First-principles data

| compound | symmetry | case | theory | result |
|---|---|---|---|---|
| Co2PdPtNi5 | Cm, #8 | - | PBEsol+SOC | mean density of states in a window of roughly ±0.4 eV centred on EF 1.343 states/eV per atom; largest local spin magnetic moment μ_spin 1.828 Bohr magnetons; magnitude of the largest atomic orbital magnetic moment 0.098 Bohr magnetons |
| Ta4InC2As | P-6m2, #187 | P substitutional on As, 1 of 4 replaced | HSE | mean density of states in a window of roughly ±0.4 eV centred on EF 0.312 states/eV per atom |
| TaSn2SSe5 | P3m1 | Sb substituting for Sn (next to 6 Se), 1 in 8 | r2SCAN+D3(BJ) | mean density of states in a window of roughly ±0.4 eV centred on EF 0.283 states/eV per atom |
| Ti2B3 | Cmcm, #63 | neutral vacant B site (site 1 of 3), 50-atom supercell | GGA-PBEsol | mean density of states in a window of roughly ±0.4 eV centred on EF 0.379 states/eV per atom |
| VTaNbC3 | P3m1, #156 | - | BEEF-vdW | mean density of states in a window of roughly ±0.4 eV centred on EF 0.437 states/eV per atom |
| Sr4Mg3 | P6/mmm | - | vdW-DF3-opt2 | mean density of states in a window of roughly ±0.4 eV centred on EF 1.127 states/eV per atom |
| TiMn2S6 | P-3m1 | Cl substituting for S (site 2 of 3), 1 in 24 | r2SCAN+rVV10 | mean density of states in a window of roughly ±0.4 eV centred on EF 0.212 states/eV per atom; spin polarisation of the electronic states near the Fermi level 47.16 %; total spin magnetic moment of the cell 24.95 Bohr magnetons; largest local spin magnetic moment μ_spin 3.395 Bohr magnetons |
| Sr2AgGeSi2 | Fmmm, #69 | - | vdW-DF3-opt1 | mean density of states in a window of roughly ±0.4 eV centred on EF 0.241 states/eV per atom |
| CaLa2Te3 | P-3m1, #164 | - | HSE | mean density of states in a window of roughly ±0.4 eV centred on EF 0.368 states/eV per atom |
| IrCo5Al2 | Amm2, #38 | Pt substitutional on Ir, 1 of 4 replaced | GGA-PBEsol | mean density of states in a window of roughly ±0.4 eV centred on EF 1.261 states/eV per atom; spin polarisation of the electronic states near the Fermi level -60.53 %; largest local spin magnetic moment μ_spin 1.411 Bohr magnetons |
| Ba2AgIn7 | C222, #21 | Sn substitutional on In (site 1 of 5), 1 of 21 replaced | HSE | mean density of states in a window of roughly ±0.4 eV centred on EF 0.302 states/eV per atom |
| La2PdZn | P21/m, #11 | Al substitutional on Zn, 1 of 8 replaced | r²SCAN | mean density of states in a window of roughly ±0.4 eV centred on EF 0.916 states/eV per atom |
| Co3Ni2Si10 | I4/mmm, #139 | Zn substitutional on Si (site 1 of 3), 10% Zn doping | SOGGA | mean density of states in a window of roughly ±0.4 eV centred on EF 0.345 states/eV per atom |
| Sr3LaPt8 | Cm, #8 | neutral vacant Sr site (next to 3 La, 12 Pt and 1 Sr), 36-atom supercell | BEEF-vdW | mean density of states in a window of roughly ±0.4 eV centred on EF 0.576 states/eV per atom |
| Hf2ZrNbN4 | Pmm2 | neutral Hf vacancy (site 1 of 2), 32-atom cell | r2SCAN+SOC | mean density of states in a window of roughly ±0.4 eV centred on EF 0.284 states/eV per atom |
| LaIrZn | Pnma, #62 | - | r²SCAN | mean density of states in a window of roughly ±0.4 eV centred on EF 0.505 states/eV per atom |